Computed values

Within RPBE on r²SCAN geometries, N-site Co (Co_N) in tantalum nitride (Ta4N5) [I4/m] (the lowest of the inequivalent sites, rich limits set by the pure elements or spontaneous vacancies, ignoring other compounds) (remark: not checked against measurements) is found to have a Co impurity formation energy in the Ta-rich limit, referenced to bulk Co of 1.18 eV and a Co impurity formation energy in the N-rich limit, referenced to bulk Co of 2.60 eV.
Au on Si's site in TiSi2 [Fddd] (rich limits set by the pure elements or spontaneous vacancies, ignoring other compounds) was studied in r²SCAN (remark: not checked against measurements), where its Au impurity formation energy in the Ti-rich limit, referenced to bulk Au equals 0.96 eV and its Au impurity formation energy in the Si-rich limit, referenced to bulk Au equals 1.75 eV.
C at an interstitial site (C_i) in nickel silicide (Ni2Si) [Pnma] (most stable site, C next to 2 Si and 4 Ni, C taken from diamond) was studied in PBEsol on rescaled r²SCAN geometries (remark: not checked against measurements), where its energy of solution ΔE_sol (ZPE not included) equals 2.80 eV.
Cu interstitial in a-SiOCN with 11% H (charge +2, Fermi level at mid-gap, mean over cells' lowest sites) was studied in PBEsol on r²SCAN geometries (remark: not checked against measurements; the glass is a bond-switching model), where its E_sol (ref. bulk Cu) equals 4.73 eV and its solution energy relative to an isolated Cu atom equals 0.66 eV.
Within PBEsol on rescaled r²SCAN geometries, the V_Al–O complex in Rh-Al compound RhAl [Pm-3m] (O next to 4 Al and 1 Rh, one Rh atom moved from its own site to a site of Al, including the vacancy's formation, O taken from O2 gas, removed Al referred to the pure element) (remark: not checked against measurements) is found to have an energy of solution ΔE_sol (ZPE not included) of 1.94 eV and a solution energy including r2SCAN zero-point energy of 1.95 eV.
Within r²SCAN+rVV10 on r²SCAN geometries, In interstitial in a-SiOCN with 11% H (charge +1, Fermi level at mid-gap, mean over cells' lowest sites) (remark: not checked against measurements; the glass is a bond-switching model) is found to have an E_sol (ref. bulk In) of 0.69 eV and a solution energy relative to an isolated In atom of -1.95 eV.
Within PBEsol on r²SCAN geometries, an extra Cu atom in amorphous Si2N2O (charge 0, mean over cells' lowest sites) (remark: not checked against measurements; a learned potential made the glass; charge or spin leaves the guest in some cells; an electronic state is unsure; the guest binds to a flaw of the glass in some cells) is found to have an E_sol (ref. bulk Cu) of 2.01 eV and a solution energy relative to an isolated Cu atom of -2.06 eV.
an additional Mo atom dissolved in a-SiC:H (42% H) (charge +2, Fermi level at mid-gap, mean over cells' lowest sites) was studied in PBEsol on r²SCAN geometries (remark: not checked against measurements; the glass is a bond-switching model; this method may prefer other sites), where its E_sol (ref. bulk Mo) equals 4.61 eV and its solution energy relative to an isolated Mo atom equals -2.51 eV.
Within DD-PBE0 on r²SCAN geometries, a single interstitial Cu atom in a-HfSiO4 (charge -1, Fermi level at mid-gap, mean over cells' lowest sites) (remark: not checked against measurements; a learned potential made the glass) is found to have a solution energy relative to an isolated Cu atom of 0.51 eV.
Within PBEsol on r²SCAN geometries, N-site Si (Si_N) in tungsten nitride (WN) [Pm-3m] (rich limits set by the pure elements or spontaneous vacancies, ignoring other compounds) (remark: not checked against measurements) is found to have a Si impurity formation energy in the W-rich limit, referenced to bulk Si of 1.47 eV and a Si impurity formation energy in the N-rich limit, referenced to bulk Si of 2.57 eV.
Si-site Li (Li_Si) in tungsten silicide (WSi2) [I4/mmm] was studied in optB86b-vdW on r²SCAN geometries (remark: not checked against measurements; may not be converged with the cell's size), where its E_sol(Li), μ_Li = E_bulk(Li), μ_Si = E_bulk(Si) equals 0.63 eV.
an interstitial K atom in organosilicate glass (SiCOH) with one methyl per three Si atoms (charge +1, Fermi level at mid-gap, mean over cells' lowest sites) was studied in r²SCAN (remark: not checked against measurements; the glass is a bond-switching model), where its E_sol (ref. bulk K) equals -1.94 eV and its solution energy relative to an isolated K atom equals -2.79 eV.
Within RPBE on rescaled r²SCAN geometries, the V_Si–C complex in titanium silicide (TiSi) [Pnma] (C next to 7 Ti and 2 Si, including the vacancy's formation, C taken from CH4 with release of H2, removed Si referred to the pure element) (remark: not checked against measurements) is found to have an energy of solution ΔE_sol (ZPE not included) of 3.44 eV and a solution energy including r2SCAN zero-point energy of 2.84 eV.
Within RPBE, vacancy-trapped hydrogen in Ni [Fm-3m] (ferromagnetic, H next to 5 Ni, including the vacancy's formation, H taken from H2 gas) (remark: not checked against measurements) is found to have an energy of solution ΔE_sol (ZPE not included) of 1.36 eV and an E_sol (with ZPE) of 1.36 eV.
The V_N–He complex in tantalum nitride (TaN) [P-6m2] (He next to 2 N and 4 Ta, including the vacancy's formation, He taken from He gas, removed N referred to the pure element) was studied in PBEsol on rescaled r²SCAN geometries (remark: not checked against measurements), where its energy of solution ΔE_sol (ZPE not included) equals 8.41 eV and its solution energy including r2SCAN zero-point energy equals 8.51 eV.
Cu-site Ti (Ti_Cu) in Cu-Al compound CuAl2 [I4/mcm] was studied in PBEsol on r²SCAN geometries (remark: not checked against measurements), where its E_sol(Ti), μ_Ti = E_bulk(Ti), μ_Cu = E_bulk(Cu) equals 1.22 eV.
Within RPBE on r²SCAN geometries, Ni-site Cu (Cu_Ni) in Ni-Al compound NiAl [Pm-3m] (rich limits set by the pure elements or spontaneous vacancies, ignoring other compounds) (remark: not checked against measurements) is found to have a Cu impurity formation energy in the Ni-rich limit, referenced to bulk Cu of 0.76 eV and a Cu impurity formation energy in the Al-rich limit, referenced to bulk Cu of -0.28 eV.
C-site Si (Si_C) in tungsten carbide (W2C) [P-31m] (the lowest of the inequivalent sites) was studied in RPBE on r²SCAN geometries (remark: not checked against measurements), where its heat of solution of silicon (references: bulk Si, diamond-phase carbon) equals 3.41 eV.
Within HSE06 on r²SCAN geometries, interstitial Sc in a-SiCN:H with 39 at.% H (charge +2, Fermi level at mid-gap, mean over cells' lowest sites) (remark: not checked against measurements; the glass is a bond-switching model; the glass settled further in some cells) is found to have a solution energy relative to an isolated Sc atom of -2.35 eV.
Au at an interstitial site (Au_i) in titanium aluminum nitride (TiAlN2) [I4_1/amd] (an ordered alloy) was studied in r²SCAN (remark: not checked against measurements), where its dissolution energy of Au, referenced to bulk Au equals 12.13 eV.
Within r²SCAN, a single interstitial Ag atom in a-W2C (relaxed from the largest voids, mean over sites) (remark: not checked against measurements; a learned potential made the glass; the glass settled further at some sites) is found to have an E_sol (ref. bulk Ag) of 2.57 eV.
a single interstitial K atom in a-Ru50Ta50 (relaxed from the largest voids, mean over sites) was studied in r²SCAN (remark: not checked against measurements; a learned potential made the glass), where its E_sol (ref. bulk K) equals 5.43 eV and its formation energy of the saddle-point configuration of the lowest-barrier hop, with μ_K = E(bulk K) equals 6.72 eV.
Within optB86b-vdW on r²SCAN geometries, Ta-site W (W_Ta) in tantalum aluminum carbide (Ta2AlC) [P6_3/mmc] (remark: not checked against measurements) is found to have an E_sol(W), μ_W = E_bulk(W), μ_Ta = E_bulk(Ta) of 1.04 eV.
Within r²SCAN, Ti-site W (W_Ti) in titanium aluminum nitride (Ti2AlN) [P6_3/mmc] (remark: not checked against measurements) is found to have an E_sol(W), μ_W = E_bulk(W), μ_Ti = E_bulk(Ti) of 2.03 eV.